Hf2NbRh6Zn3 (space group Immm), -0.75% uniaxial strain along [010] by r2SCAN+SOC → density of states within about 0.4 eV of the Fermi energy 0.417 states/eV per atom
RbLiTlSb (space group R3m) by PBEsol → V/N 33 Å3/atom